* Ba2Ga2O5 [C2/m]: PET-OMAD-S (machine-learned potential) atomic volume 14.9 Å³ per atom
* Ba2Sc2O5 [C2/m]: WC ΔEf -3.40 eV/atom
* Cs2SnCl3I [I4mm]: DFT-LDA hole effective mass (harmonic mean over directions) 0.234 mₑ, G_Hill 5.93 GPa, isotropic Young's modulus in the Voigt–Reuss–Hill (VRH) scheme 16.20 GPa, elastic stiffness c11 48.95 GPa, elastic stiffness c12 8.34 GPa
* MgSn2Te3 [P-3m1]: MACE-MPA-0 (machine-learned potential) G_Hill 21.23 GPa, isotropic Young's modulus in the Voigt–Reuss–Hill (VRH) scheme 54.15 GPa, elastic stiffness c11 64.23 GPa, elastic stiffness c12 23.30 GPa, elastic stiffness c13 30.63 GPa, elastic stiffness c33 64.85 GPa